First-principles data

Compound, Theory, Remark, Result
a-TaY, DFT (r2SCAN), a learned potential made the glass, harmonic lattice specific heat C_V at 500 K 0.183 kJ/(kg K); harmonic lattice specific heat C_V at 600 K 0.184 kJ/(kg K)
melt-quenched amorphous (Si0.64Ge0.36)O2, r2SCAN+rVV10, a learned potential made the glass, harmonic lattice specific heat C_V at 500 K 0.792 kJ/(kg K); harmonic lattice specific heat C_V at 600 K 0.839 kJ/(kg K)
amorphous Hf37La31Al25Zr7 oxide, r2SCAN+rVV10, a learned potential made the glass, harmonic lattice specific heat C_V at 500 K 0.405 kJ/(kg K); harmonic lattice specific heat C_V at 600 K 0.418 kJ/(kg K)
melt-quenched amorphous (Zr0.64Ti0.36)O2, r2SCAN+rVV10, a learned potential made the glass, harmonic lattice specific heat C_V at 500 K 0.618 kJ/(kg K); harmonic lattice specific heat C_V at 600 K 0.639 kJ/(kg K)
melt-quenched amorphous IGTO (Sn:In:Ga = 60:26:14), r2SCAN+rVV10, a learned potential made the glass, harmonic lattice specific heat C_V at 500 K 0.448 kJ/(kg K); harmonic lattice specific heat C_V at 600 K 0.462 kJ/(kg K)
melt-quenched amorphous Mg15Si12.8B11.5Al3.4O45.8N11.5, r2SCAN+rVV10, a learned potential made the glass, harmonic lattice specific heat C_V at 500 K 1.08 kJ/(kg K); harmonic lattice specific heat C_V at 600 K 1.14 kJ/(kg K)
"melt-quenched amorphous Se-Te-Ge (20 at.% Te and 6 at.% Ge, balance Se)", r2SCAN+rVV10, a learned potential made the glass, harmonic lattice specific heat C_V at 100 K 0.211 kJ/(kg K); harmonic lattice specific heat C_V at 150 K 0.243 kJ/(kg K); harmonic lattice specific heat C_V at 200 K 0.258 kJ/(kg K); harmonic lattice specific heat C_V at 250 K 0.266 kJ/(kg K); harmonic lattice specific heat C_V at 300 K 0.271 kJ/(kg K); harmonic lattice specific heat C_V at 400 K 0.276 kJ/(kg K)
amorphous Si56Mg32Y12 oxide, r2SCAN+rVV10, a learned potential made the glass, harmonic lattice specific heat C_V at 100 K 0.257 kJ/(kg K); harmonic lattice specific heat C_V at 150 K 0.408 kJ/(kg K); harmonic lattice specific heat C_V at 200 K 0.531 kJ/(kg K); harmonic lattice specific heat C_V at 250 K 0.630 kJ/(kg K); harmonic lattice specific heat C_V at 300 K 0.709 kJ/(kg K); harmonic lattice specific heat C_V at 400 K 0.824 kJ/(kg K)
melt-quenched amorphous titanium silicon tantalum oxide (Ti0.44Si0.33Ta0.23O2.115), r2SCAN+rVV10, a learned potential made the glass, harmonic lattice specific heat C_V at 100 K 0.194 kJ/(kg K); harmonic lattice specific heat C_V at 150 K 0.299 kJ/(kg K); harmonic lattice specific heat C_V at 200 K 0.383 kJ/(kg K); harmonic lattice specific heat C_V at 250 K 0.450 kJ/(kg K); harmonic lattice specific heat C_V at 300 K 0.502 kJ/(kg K); harmonic lattice specific heat C_V at 400 K 0.576 kJ/(kg K)
amorphous C64H26B10 at 2.076 g/cm³, r2SCAN+rVV10, a learned potential made the glass, harmonic lattice specific heat C_V at 100 K 0.170 kJ/(kg K); harmonic lattice specific heat C_V at 150 K 0.339 kJ/(kg K); harmonic lattice specific heat C_V at 200 K 0.526 kJ/(kg K); harmonic lattice specific heat C_V at 250 K 0.720 kJ/(kg K); harmonic lattice specific heat C_V at 300 K 0.911 kJ/(kg K); harmonic lattice specific heat C_V at 400 K 1.26 kJ/(kg K)
amorphous La61Al29Ba10 oxide, r2SCAN+rVV10, a learned potential made the glass, harmonic lattice specific heat C_V at 500 K 0.429 kJ/(kg K); harmonic lattice specific heat C_V at 600 K 0.441 kJ/(kg K)
"melt-quenched amorphous Si0.154C0.846:H (35 at.% H, mass density 2.283 g cm⁻³)", r2SCAN+rVV10, a learned potential made the glass; the glass is under strong stress, harmonic lattice specific heat C_V at 100 K 0.188 kJ/(kg K); harmonic lattice specific heat C_V at 150 K 0.360 kJ/(kg K); harmonic lattice specific heat C_V at 200 K 0.536 kJ/(kg K); harmonic lattice specific heat C_V at 250 K 0.709 kJ/(kg K); harmonic lattice specific heat C_V at 300 K 0.876 kJ/(kg K); harmonic lattice specific heat C_V at 400 K 1.17 kJ/(kg K)
glassy (SiO2)0.837(Y2O3)0.105(Al2O3)0.058, r2SCAN+rVV10, a learned potential made the glass, harmonic lattice specific heat C_V at 100 K 0.244 kJ/(kg K); harmonic lattice specific heat C_V at 150 K 0.376 kJ/(kg K); harmonic lattice specific heat C_V at 200 K 0.486 kJ/(kg K); harmonic lattice specific heat C_V at 250 K 0.576 kJ/(kg K); harmonic lattice specific heat C_V at 300 K 0.651 kJ/(kg K); harmonic lattice specific heat C_V at 400 K 0.762 kJ/(kg K)
"melt-quenched amorphous Te-Se-Ge (29 at.% Se and 21 at.% Ge, balance Te)", r2SCAN+rVV10, a learned potential made the glass, harmonic lattice specific heat C_V at 500 K 0.241 kJ/(kg K); harmonic lattice specific heat C_V at 600 K 0.242 kJ/(kg K)
melt-quenched amorphous zirconium hafnium tantalum oxide (Zr0.67Hf0.25Ta0.08O2.04), r2SCAN+rVV10, a learned potential made the glass, harmonic lattice specific heat C_V at 100 K 0.149 kJ/(kg K); harmonic lattice specific heat C_V at 150 K 0.230 kJ/(kg K); harmonic lattice specific heat C_V at 200 K 0.294 kJ/(kg K); harmonic lattice specific heat C_V at 250 K 0.341 kJ/(kg K); harmonic lattice specific heat C_V at 300 K 0.375 kJ/(kg K); harmonic lattice specific heat C_V at 400 K 0.418 kJ/(kg K)
melt-quenched amorphous silicon bismuth oxide (Si0.61Bi0.39O1.805), r2SCAN+rVV10, a learned potential made the glass, harmonic lattice specific heat C_V at 500 K 0.458 kJ/(kg K); harmonic lattice specific heat C_V at 600 K 0.481 kJ/(kg K)